Relaxed structures from a DFT study of Rh(EtCp)(chd) adsorbed on Rh(111) precovered with 7.6 CO per nm²

They can include metastable forms and reference structures, such as a clean host or a free molecule. Learned potentials proposed many of the starting structures, and made any amorphous part.

A slab (C25H17O12Rh101), relaxed in rev-vdW-DF2 with the first 50 atoms held:
155
Lattice="13.4753 0 0 -6.7377 11.67 0 0 0 27.5" pbc="T T F"
Rh 0 1.556 6
Rh 2.695 1.556 6
Rh 5.39 1.556 6
Rh 8.085 1.556 6
Rh 10.78 1.556 6
Rh -1.347 3.89 6
Rh 1.348 3.89 6
Rh 4.043 3.89 6
Rh 6.738 3.89 6
Rh 9.433 3.89 6
Rh -2.695 6.224 6
Rh 0 6.224 6
Rh 2.695 6.224 6
Rh 5.39 6.224 6
Rh 8.085 6.224 6
Rh -4.043 8.558 6
Rh -1.347 8.558 6
Rh 1.348 8.558 6
Rh 4.043 8.558 6
Rh 6.738 8.558 6
Rh -5.39 10.892 6
Rh -2.695 10.892 6
Rh 0 10.892 6
Rh 2.695 10.892 6
Rh 5.39 10.892 6
Rh 1.348 0.778 8.2
Rh 4.043 0.778 8.2
Rh 6.738 0.778 8.2
Rh 9.433 0.778 8.2
Rh 12.128 0.778 8.2
Rh 0 3.112 8.2
Rh 2.695 3.112 8.2
Rh 5.39 3.112 8.2
Rh 8.085 3.112 8.2
Rh 10.78 3.112 8.2
Rh -1.347 5.446 8.2
Rh 1.348 5.446 8.2
Rh 4.043 5.446 8.2
Rh 6.738 5.446 8.2
Rh 9.433 5.446 8.2
Rh -2.695 7.78 8.2
Rh 0 7.78 8.2
Rh 2.695 7.78 8.2
Rh 5.39 7.78 8.2
Rh 8.085 7.78 8.2
Rh -4.043 10.114 8.2
Rh -1.347 10.114 8.2
Rh 1.348 10.114 8.2
Rh 4.043 10.114 8.2
Rh 6.738 10.114 8.2
Rh 2.694 0.002 10.367
Rh 5.393 0.003 10.364
Rh 8.081 0.003 10.365
Rh 10.793 0.008 10.371
Rh 13.459 0.002 10.362
Rh -1.346 2.342 10.361
Rh 1.349 2.343 10.351
Rh 4.026 2.321 10.389
Rh 6.728 2.328 10.362
Rh 9.432 2.341 10.355
Rh -0.004 4.675 10.371
Rh 2.683 4.664 10.353
Rh 5.388 4.667 10.354
Rh 8.09 4.67 10.362
Rh 10.768 4.666 10.397
Rh -4.037 6.998 10.36
Rh -1.354 7.009 10.388
Rh 1.338 6.997 10.361
Rh 4.028 7.007 10.38
Rh 6.737 7.016 10.376
Rh -2.686 9.338 10.378
Rh -0.014 9.343 10.377
Rh 2.689 9.321 10.352
Rh 5.387 9.335 10.368
Rh 8.083 9.336 10.366
Rh 5.399 6.246 12.511
Rh 2.684 10.885 12.547
Rh -0.004 1.559 12.567
Rh 8.11 1.565 12.585
Rh 10.783 1.577 12.553
Rh 1.364 3.886 12.559
Rh 4.055 3.911 12.642
Rh 6.712 3.899 12.591
Rh -2.714 6.226 12.61
Rh 8.052 6.23 12.58
Rh -4.061 8.567 12.632
Rh 1.341 8.555 12.553
Rh 4.024 8.575 12.594
Rh 6.686 8.55 12.605
Rh -5.387 10.891 12.55
Rh -2.715 10.905 12.644
Rh 5.374 10.873 12.616
Rh 2.632 1.564 12.686
Rh 5.369 1.58 12.653
Rh -1.347 3.902 12.699
Rh 9.38 3.874 12.674
Rh -0.028 6.221 12.7
Rh 2.689 6.229 12.668
Rh -1.331 8.575 12.67
Rh -0.01 10.915 12.688
C 8.22 0.025 13.978
C 12.141 2.232 13.99
C 2.721 4.6 14.025
C 9.395 6.99 13.992
C 1.393 7.13 14.029
C -4.075 10.089 14.033
C 5.254 0.08 14.086
C 5.438 3.128 14.062
C -1.057 5.258 14.181
C 2.245 1.526 14.485
C 9.118 3.711 14.495
C -1.298 8.611 14.518
H 5.051 6.205 14.56
C 6.146 10.384 14.735
C 4.686 10.531 14.743
C 6.464 8.94 14.83
C 4.12 9.188 14.934
H 6.866 11.186 14.889
H 4.145 11.448 14.975
C 5.208 8.258 15.149
O 8.325 0.042 15.165
O 12.125 2.071 15.173
O 5.504 3.175 15.244
O 2.61 4.543 15.205
O 9.354 6.938 15.182
O 1.435 7.259 15.212
H 7.435 8.579 15.172
H 3.087 9.002 15.228
O -4.186 10.139 15.217
O 5.264 0.065 15.267
O -1.15 5.31 15.352
C 5.072 6.815 15.513
O 2.021 1.488 15.618
O 8.986 3.621 15.637
O -1.298 8.628 15.667
H 7.167 6.313 15.891
H 4.074 6.64 15.946
C 6.186 6.24 16.381
H 5.989 5.179 16.579
Rh 5.472 9.825 16.767
H 6.248 6.771 17.34
H 0.466 0.263 17.43
H -5.031 9.861 18.007
C 6.721 11.109 17.965
H 11.546 0.533 18.111
C 5.35 11.275 18.308
C 5.454 8.898 18.726
C 4.662 10.08 18.703
C -5.836 10.164 18.695
H 4.922 7.948 18.829
H 3.577 10.072 18.828
H 7.4 8.008 18.934
C 6.882 8.931 19.229
H -5.337 10.716 19.513
H 6.859 8.928 20.334

A slab (C25H17O12Rh101), relaxed in rev-vdW-DF2 with the first 50 atoms held:
155
Lattice="13.4753 0 0 -6.7377 11.67 0 0 0 27.5" pbc="T T F"
Rh 0 1.556 6
Rh 2.695 1.556 6
Rh 5.39 1.556 6
Rh 8.085 1.556 6
Rh 10.78 1.556 6
Rh -1.347 3.89 6
Rh 1.348 3.89 6
Rh 4.043 3.89 6
Rh 6.738 3.89 6
Rh 9.433 3.89 6
Rh -2.695 6.224 6
Rh 0 6.224 6
Rh 2.695 6.224 6
Rh 5.39 6.224 6
Rh 8.085 6.224 6
Rh -4.043 8.558 6
Rh -1.347 8.558 6
Rh 1.348 8.558 6
Rh 4.043 8.558 6
Rh 6.738 8.558 6
Rh -5.39 10.892 6
Rh -2.695 10.892 6
Rh 0 10.892 6
Rh 2.695 10.892 6
Rh 5.39 10.892 6
Rh 1.348 0.778 8.2
Rh 4.043 0.778 8.2
Rh 6.738 0.778 8.2
Rh 9.433 0.778 8.2
Rh 12.128 0.778 8.2
Rh 0 3.112 8.2
Rh 2.695 3.112 8.2
Rh 5.39 3.112 8.2
Rh 8.085 3.112 8.2
Rh 10.78 3.112 8.2
Rh -1.347 5.446 8.2
Rh 1.348 5.446 8.2
Rh 4.043 5.446 8.2
Rh 6.738 5.446 8.2
Rh 9.433 5.446 8.2
Rh -2.695 7.78 8.2
Rh 0 7.78 8.2
Rh 2.695 7.78 8.2
Rh 5.39 7.78 8.2
Rh 8.085 7.78 8.2
Rh -4.043 10.114 8.2
Rh -1.347 10.114 8.2
Rh 1.348 10.114 8.2
Rh 4.043 10.114 8.2
Rh 6.738 10.114 8.2
Rh 2.694 0.002 10.367
Rh 5.393 0.004 10.364
Rh 8.081 0.003 10.365
Rh 10.793 0.008 10.37
Rh 13.459 0.002 10.362
Rh -1.347 2.343 10.361
Rh 1.349 2.343 10.351
Rh 4.026 2.321 10.39
Rh 6.727 2.328 10.362
Rh 9.432 2.342 10.355
Rh -0.005 4.675 10.371
Rh 2.683 4.664 10.354
Rh 5.388 4.667 10.354
Rh 8.09 4.671 10.362
Rh 10.767 4.666 10.397
Rh -4.037 6.998 10.36
Rh -1.354 7.009 10.388
Rh 1.337 6.997 10.361
Rh 4.028 7.007 10.381
Rh 6.737 7.016 10.377
Rh -2.687 9.339 10.378
Rh -0.014 9.343 10.377
Rh 2.688 9.321 10.352
Rh 5.386 9.335 10.368
Rh 8.082 9.336 10.366
Rh 5.398 6.246 12.511
Rh 2.683 10.886 12.546
Rh -0.004 1.559 12.567
Rh 8.109 1.565 12.585
Rh 10.782 1.577 12.552
Rh 1.364 3.886 12.559
Rh 4.054 3.911 12.642
Rh 6.712 3.899 12.591
Rh -2.715 6.227 12.61
Rh 8.052 6.231 12.58
Rh -4.061 8.567 12.632
Rh 1.34 8.555 12.552
Rh 4.024 8.574 12.595
Rh 6.686 8.551 12.607
Rh -5.388 10.891 12.551
Rh -2.715 10.905 12.644
Rh 5.374 10.873 12.616
Rh 2.632 1.564 12.687
Rh 5.369 1.581 12.654
Rh -1.348 3.902 12.7
Rh 9.379 3.874 12.675
Rh -0.029 6.221 12.7
Rh 2.689 6.229 12.668
Rh -1.332 8.575 12.67
Rh -0.011 10.915 12.687
C 8.218 0.025 13.977
C 12.14 2.231 13.99
C 2.721 4.601 14.025
C 9.395 6.991 13.992
C 1.39 7.129 14.029
C -4.079 10.091 14.034
C 5.253 0.081 14.086
C 5.438 3.129 14.063
C -1.056 5.256 14.182
C 2.245 1.527 14.487
C 9.118 3.711 14.496
C -1.3 8.611 14.518
H 5.052 6.202 14.564
C 6.129 10.391 14.738
C 4.666 10.527 14.733
C 6.456 8.95 14.839
C 4.109 9.178 14.916
H 6.842 11.198 14.898
H 4.117 11.439 14.962
C 5.205 8.258 15.147
O 8.323 0.042 15.165
O 12.123 2.068 15.173
O 5.505 3.178 15.244
O 2.61 4.544 15.206
O 9.357 6.938 15.183
O 1.432 7.259 15.211
H 7.429 8.595 15.184
H 3.077 8.986 15.212
O -4.189 10.141 15.218
O 5.264 0.066 15.267
O -1.149 5.309 15.353
C 5.078 6.815 15.515
O 2.02 1.49 15.619
O 8.987 3.62 15.638
O -1.299 8.628 15.667
H 7.174 6.311 15.875
H 4.083 6.637 15.954
C 6.199 6.247 16.377
H 6.001 5.189 16.59
Rh 5.431 9.835 16.764
H 6.275 6.789 17.33
H 0.293 0.371 17.435
H -5.08 10.06 18.039
C 6.593 11.191 17.968
H 11.356 0.502 18.098
C 5.211 11.278 18.299
C 5.45 8.912 18.725
C 4.592 10.046 18.695
C -5.917 10.305 18.712
H 4.97 7.934 18.829
H 3.509 9.975 18.812
H 7.443 8.134 18.911
C 6.874 9.021 19.225
H -5.472 10.884 19.542
H 6.857 8.995 20.33

A slab (C25H17O12Rh101), relaxed in rev-vdW-DF2 with the first 50 atoms held:
155
Lattice="13.4753 0 0 -6.7377 11.67 0 0 0 27.5" pbc="T T F"
Rh 0 1.556 6
Rh 2.695 1.556 6
Rh 5.39 1.556 6
Rh 8.085 1.556 6
Rh 10.78 1.556 6
Rh -1.347 3.89 6
Rh 1.348 3.89 6
Rh 4.043 3.89 6
Rh 6.738 3.89 6
Rh 9.433 3.89 6
Rh -2.695 6.224 6
Rh 0 6.224 6
Rh 2.695 6.224 6
Rh 5.39 6.224 6
Rh 8.085 6.224 6
Rh -4.043 8.558 6
Rh -1.347 8.558 6
Rh 1.348 8.558 6
Rh 4.043 8.558 6
Rh 6.738 8.558 6
Rh -5.39 10.892 6
Rh -2.695 10.892 6
Rh 0 10.892 6
Rh 2.695 10.892 6
Rh 5.39 10.892 6
Rh 1.348 0.778 8.2
Rh 4.043 0.778 8.2
Rh 6.738 0.778 8.2
Rh 9.433 0.778 8.2
Rh 12.128 0.778 8.2
Rh 0 3.112 8.2
Rh 2.695 3.112 8.2
Rh 5.39 3.112 8.2
Rh 8.085 3.112 8.2
Rh 10.78 3.112 8.2
Rh -1.347 5.446 8.2
Rh 1.348 5.446 8.2
Rh 4.043 5.446 8.2
Rh 6.738 5.446 8.2
Rh 9.433 5.446 8.2
Rh -2.695 7.78 8.2
Rh 0 7.78 8.2
Rh 2.695 7.78 8.2
Rh 5.39 7.78 8.2
Rh 8.085 7.78 8.2
Rh -4.043 10.114 8.2
Rh -1.347 10.114 8.2
Rh 1.348 10.114 8.2
Rh 4.043 10.114 8.2
Rh 6.738 10.114 8.2
Rh 8.088 4.669 10.347
Rh 2.696 0 10.37
Rh 5.394 0.004 10.363
Rh 10.786 0.009 10.393
Rh -1.349 2.339 10.368
Rh 1.348 2.34 10.352
Rh 4.028 2.32 10.388
Rh 6.731 2.333 10.359
Rh 9.428 2.34 10.357
Rh -2.691 4.664 10.368
Rh -0.001 4.674 10.374
Rh 2.684 4.664 10.354
Rh 5.385 4.668 10.351
Rh -4.035 6.997 10.36
Rh -1.348 7.008 10.386
Rh 1.339 7 10.367
Rh 4.028 7.009 10.383
Rh 6.736 7.019 10.374
Rh -2.686 9.339 10.38
Rh -0.015 9.342 10.38
Rh 2.692 9.327 10.359
Rh 5.385 9.337 10.371
Rh 8.084 9.335 10.367
Rh 1.344 11.666 10.357
Rh 6.717 11.668 10.36
Rh 5.401 6.246 12.512
Rh -0.005 1.553 12.557
Rh 5.383 1.574 12.644
Rh 8.093 1.58 12.576
Rh 1.368 3.88 12.559
Rh 4.055 3.903 12.641
Rh 6.713 3.916 12.584
Rh 9.388 3.909 12.576
Rh -2.717 6.209 12.61
Rh 8.059 6.215 12.582
Rh 1.341 8.545 12.562
Rh 6.694 8.549 12.606
Rh -4.061 8.56 12.633
Rh 4.039 8.56 12.6
Rh -5.385 10.887 12.553
Rh -2.708 10.901 12.639
Rh 2.655 10.88 12.563
Rh 5.362 10.871 12.611
Rh 2.638 1.56 12.685
Rh 10.775 1.581 12.659
Rh -1.336 3.904 12.714
Rh -0.026 6.22 12.705
Rh 2.691 6.225 12.671
Rh -1.345 8.557 12.668
Rh -0.009 10.916 12.704
C -1.239 2.234 14.033
C 9.295 2.394 13.996
C 2.729 4.602 14.026
C 9.401 6.941 13.995
C 1.391 7.132 14.041
C -4.061 10.089 14.032
C 5.331 0.071 14.092
C 5.454 3.139 14.055
C 1.402 10.801 14.132
C -1.036 5.243 14.196
C 2.306 1.518 14.495
C -1.326 8.577 14.516
H 5.135 6.157 14.572
C 4.698 10.472 14.743
C 6.161 10.359 14.753
C 6.509 8.925 14.854
C 4.162 9.113 14.92
H 6.863 11.179 14.893
H 4.131 11.377 14.964
O -1.163 2.094 15.213
O 9.252 2.421 15.182
O 5.521 3.181 15.236
O 2.617 4.541 15.206
O 9.371 6.909 15.185
O 1.437 7.245 15.224
C 5.27 8.214 15.157
H 7.49 8.58 15.184
H 3.139 8.903 15.228
O -4.165 10.138 15.216
O 5.289 0.082 15.273
O 1.509 10.786 15.307
O -1.123 5.303 15.366
C 5.148 6.77 15.524
O 2.107 1.481 15.631
O -1.323 8.596 15.665
H 7.238 6.249 15.896
H 4.15 6.59 15.953
C 6.262 6.205 16.397
H 6.052 5.154 16.628
Rh 5.475 9.805 16.774
H 6.341 6.764 17.339
H 0.292 0.382 17.407
H -5.019 10.115 18.009
C 6.622 11.194 17.952
H 11.363 0.458 18.107
C 5.243 11.25 18.304
C 5.544 8.892 18.741
C 4.661 10.006 18.719
C -5.856 10.337 18.689
H 5.089 7.904 18.858
H 7.558 8.162 18.878
H 3.582 9.909 18.851
C 6.977 9.035 19.21
H -5.422 10.931 19.514
H 6.984 9.003 20.315

A slab (C25H17O12Rh101), relaxed in rev-vdW-DF2 with the first 50 atoms held:
155
Lattice="13.4753 0 0 -6.7377 11.67 0 0 0 27.5" pbc="T T F"
Rh 0 1.556 6
Rh 2.695 1.556 6
Rh 5.39 1.556 6
Rh 8.085 1.556 6
Rh 10.78 1.556 6
Rh -1.347 3.89 6
Rh 1.348 3.89 6
Rh 4.043 3.89 6
Rh 6.738 3.89 6
Rh 9.433 3.89 6
Rh -2.695 6.224 6
Rh 0 6.224 6
Rh 2.695 6.224 6
Rh 5.39 6.224 6
Rh 8.085 6.224 6
Rh -4.043 8.558 6
Rh -1.347 8.558 6
Rh 1.348 8.558 6
Rh 4.043 8.558 6
Rh 6.738 8.558 6
Rh -5.39 10.892 6
Rh -2.695 10.892 6
Rh 0 10.892 6
Rh 2.695 10.892 6
Rh 5.39 10.892 6
Rh 1.348 0.778 8.2
Rh 4.043 0.778 8.2
Rh 6.738 0.778 8.2
Rh 9.433 0.778 8.2
Rh 12.128 0.778 8.2
Rh 0 3.112 8.2
Rh 2.695 3.112 8.2
Rh 5.39 3.112 8.2
Rh 8.085 3.112 8.2
Rh 10.78 3.112 8.2
Rh -1.347 5.446 8.2
Rh 1.348 5.446 8.2
Rh 4.043 5.446 8.2
Rh 6.738 5.446 8.2
Rh 9.433 5.446 8.2
Rh -2.695 7.78 8.2
Rh 0 7.78 8.2
Rh 2.695 7.78 8.2
Rh 5.39 7.78 8.2
Rh 8.085 7.78 8.2
Rh -4.043 10.114 8.2
Rh -1.347 10.114 8.2
Rh 1.348 10.114 8.2
Rh 4.043 10.114 8.2
Rh 6.738 10.114 8.2
Rh 2.696 0 10.37
Rh 5.394 0.006 10.363
Rh 8.079 0.001 10.364
Rh 10.791 0.002 10.378
Rh 13.459 -0.001 10.363
Rh -1.347 2.337 10.364
Rh 1.349 2.341 10.35
Rh 4.028 2.32 10.39
Rh 6.733 2.33 10.367
Rh 9.426 2.343 10.357
Rh -2.694 4.666 10.37
Rh -0.004 4.676 10.372
Rh 2.683 4.664 10.354
Rh 5.387 4.667 10.354
Rh 8.089 4.67 10.353
Rh -4.036 6.997 10.36
Rh -1.351 7.01 10.388
Rh 1.338 7.002 10.364
Rh 4.027 7.009 10.383
Rh 6.735 7.019 10.374
Rh -2.686 9.339 10.38
Rh -0.015 9.347 10.383
Rh 2.69 9.33 10.359
Rh 5.386 9.335 10.369
Rh 8.084 9.335 10.368
Rh 5.399 6.248 12.511
Rh -0.004 1.558 12.564
Rh 5.371 1.578 12.648
Rh 8.113 1.585 12.624
Rh 10.784 1.568 12.577
Rh 1.362 3.882 12.558
Rh 4.048 3.908 12.64
Rh 6.706 3.917 12.6
Rh 9.384 3.901 12.593
Rh -2.72 6.209 12.613
Rh 8.055 6.228 12.583
Rh 1.339 8.549 12.555
Rh -4.06 8.561 12.636
Rh 4.032 8.565 12.598
Rh 6.69 8.55 12.608
Rh -5.385 10.888 12.554
Rh -2.708 10.903 12.641
Rh 2.66 10.899 12.559
Rh 5.366 10.87 12.61
Rh 2.633 1.562 12.687
Rh -1.353 3.901 12.697
Rh -0.032 6.219 12.698
Rh 2.685 6.228 12.67
Rh -1.342 8.564 12.671
Rh -0.006 10.926 12.704
C 12.146 2.235 13.996
C 2.716 4.606 14.025
C 9.393 6.943 14.001
C 1.378 7.13 14.033
C -4.069 10.089 14.033
C 5.303 0.084 14.093
C 8.764 2.746 14.117
C 5.409 3.151 14.06
C 1.421 10.997 14.129
C -1.094 5.262 14.177
C 2.26 1.521 14.49
C -1.321 8.597 14.519
H 5.122 6.171 14.567
C 6.146 10.371 14.749
C 4.684 10.491 14.733
C 6.488 8.936 14.853
C 4.14 9.135 14.911
H 6.851 11.187 14.9
H 4.123 11.398 14.956
O 12.151 2.073 15.178
O 5.475 3.186 15.241
O 2.603 4.545 15.204
O 9.357 6.912 15.19
O 1.421 7.254 15.216
C 5.245 8.23 15.151
H 7.465 8.588 15.19
H 3.113 8.931 15.214
O -4.174 10.139 15.217
O 5.269 0.091 15.274
O 8.796 2.75 15.293
O -1.176 5.318 15.348
O 1.53 11.008 15.304
C 5.122 6.786 15.518
O 2.04 1.483 15.623
O -1.319 8.62 15.668
H 7.213 6.29 15.922
H 4.119 6.602 15.936
C 6.228 6.225 16.404
H 6.029 5.168 16.617
Rh 5.438 9.816 16.768
H 0.283 0.362 17.444
H 6.281 6.771 17.355
C 6.579 11.184 17.978
H 11.335 0.489 18.071
H -5.088 10.067 18.092
C 5.192 11.269 18.288
C 5.432 8.907 18.736
C 4.572 10.038 18.686
C -5.94 10.309 18.746
H 4.955 7.928 18.84
H 3.487 9.963 18.785
H 7.426 8.138 18.946
C 6.85 9.023 19.253
H -5.518 10.897 19.582
H 6.82 8.998 20.358

A slab (C25H17O12Rh101), relaxed in rev-vdW-DF2 with the first 50 atoms held:
155
Lattice="13.4753 0 0 -6.7377 11.67 0 0 0 27.5" pbc="T T F"
Rh 0 1.556 6
Rh 2.695 1.556 6
Rh 5.39 1.556 6
Rh 8.085 1.556 6
Rh 10.78 1.556 6
Rh -1.347 3.89 6
Rh 1.348 3.89 6
Rh 4.043 3.89 6
Rh 6.738 3.89 6
Rh 9.433 3.89 6
Rh -2.695 6.224 6
Rh 0 6.224 6
Rh 2.695 6.224 6
Rh 5.39 6.224 6
Rh 8.085 6.224 6
Rh -4.043 8.558 6
Rh -1.347 8.558 6
Rh 1.348 8.558 6
Rh 4.043 8.558 6
Rh 6.738 8.558 6
Rh -5.39 10.892 6
Rh -2.695 10.892 6
Rh 0 10.892 6
Rh 2.695 10.892 6
Rh 5.39 10.892 6
Rh 1.348 0.778 8.2
Rh 4.043 0.778 8.2
Rh 6.738 0.778 8.2
Rh 9.433 0.778 8.2
Rh 12.128 0.778 8.2
Rh 0 3.112 8.2
Rh 2.695 3.112 8.2
Rh 5.39 3.112 8.2
Rh 8.085 3.112 8.2
Rh 10.78 3.112 8.2
Rh -1.347 5.446 8.2
Rh 1.348 5.446 8.2
Rh 4.043 5.446 8.2
Rh 6.738 5.446 8.2
Rh 9.433 5.446 8.2
Rh -2.695 7.78 8.2
Rh 0 7.78 8.2
Rh 2.695 7.78 8.2
Rh 5.39 7.78 8.2
Rh 8.085 7.78 8.2
Rh -4.043 10.114 8.2
Rh -1.347 10.114 8.2
Rh 1.348 10.114 8.2
Rh 4.043 10.114 8.2
Rh 6.738 10.114 8.2
Rh 5.385 4.671 10.348
Rh -0.001 -0.001 10.363
Rh 2.698 0.006 10.362
Rh 10.777 0.008 10.368
Rh 1.339 2.335 10.363
Rh 4.038 2.336 10.364
Rh 6.738 2.337 10.364
Rh 9.42 2.332 10.362
Rh 12.113 2.329 10.39
Rh -0.009 4.661 10.367
Rh 2.693 4.668 10.363
Rh 8.085 4.666 10.367
Rh 10.773 4.672 10.357
Rh -4.042 7.023 10.393
Rh -1.346 7.005 10.364
Rh 1.344 7.001 10.35
Rh 4.039 6.998 10.359
Rh 6.735 7.004 10.357
Rh -2.699 9.334 10.362
Rh -0.002 9.334 10.366
Rh 2.696 9.34 10.36
Rh 5.39 9.341 10.353
Rh 8.082 9.335 10.363
Rh -1.347 11.666 10.378
Rh 1.328 11.663 10.383
Rh 2.718 1.552 12.575
Rh 8.074 1.561 12.586
Rh -1.333 3.869 12.589
Rh 4.041 3.926 12.591
Rh 6.7 3.884 12.586
Rh 9.451 3.913 12.581
Rh -2.702 6.218 12.646
Rh 2.676 6.225 12.589
Rh 5.396 6.224 12.595
Rh 8.097 6.209 12.642
Rh -0.006 6.255 12.597
Rh 1.357 8.54 12.577
Rh -1.355 8.577 12.578
Rh 4.059 8.551 12.592
Rh 6.719 8.56 12.573
Rh -5.409 10.897 12.595
Rh -2.7 10.908 12.594
Rh 2.699 10.905 12.592
Rh 5.389 10.893 12.579
Rh 0.007 1.566 12.658
Rh 5.375 1.567 12.661
Rh 10.729 1.557 12.683
Rh 1.333 3.889 12.656
Rh -4.049 8.622 12.672
Rh 0.001 10.865 12.693
C 2.731 9.299 13.938
C 3.974 0.835 14.037
C 6.74 2.389 14.009
C 2.713 4.675 13.995
C -1.324 7.01 13.986
C 6.743 7.003 13.98
C 6.75 11.623 14.004
C 0.001 3.136 14.069
C 9.446 5.392 14.064
C 10.442 1.522 14.507
C -4.06 8.942 14.494
C -0.112 10.703 14.523
O 2.699 9.319 15.134
O 3.891 0.776 15.217
O 6.837 2.421 15.191
O -0.108 3.187 15.247
O 2.791 4.704 15.184
O 9.444 5.303 15.244
O -1.29 7.117 15.171
O 6.736 7.098 15.166
O 6.718 11.534 15.189
O -4.07 9.105 15.635
O 10.295 1.495 15.651
O -0.176 10.611 15.671
H 4.427 6.564 15.927
H 1.275 7.031 15.99
H 4.893 9.155 16.168
C 4.559 6.592 17.004
C 1.111 6.985 17.069
H 0.85 4.87 17.184
H -0.64 5.79 17.15
C 5.236 9.105 17.211
H 6.34 9.166 17.163
H 1.412 9.141 17.295
H 5.018 11.236 17.536
H 4.235 4.449 17.582
C 0.376 5.777 17.587
C 4.896 7.762 17.767
C 1.219 8.193 17.797
C 4.461 5.47 17.881
H 3.591 10.286 18.009
C 4.691 10.296 18
Rh 2.873 6.936 18.367
H 5.044 10.294 19.042
C 0.308 5.735 19.133
C 4.923 7.357 19.148
C 4.642 5.956 19.219
C 1.284 8.086 19.228
H 0.588 4.738 19.502
H -0.73 5.909 19.475
C 1.19 6.783 19.776
H 1.527 8.959 19.836
H 5.127 8.007 19.996
H 4.612 5.355 20.125
H 1.403 6.664 20.842
